Simulation summary

At the WC level, YCrGe3 (P63/mmc) (spins ferromagnetic) shows a total magnetic moment per atom of 0.26 Bohr magnetons per atom.
At the r²SCAN level, H2MnFeO4 (#26) (at a pressure of 6 GPa) shows a total magnetic moment per atom of 0.12 Bohr magnetons per atom.